Simulation summary

Task: estimate the ωB97X-D3(BJ) result for gaseous MnH (name: manganese monohydride) (remark: a ground state's spin is unsure).
Answer: Mn–H interatomic distance 1.749 angstrom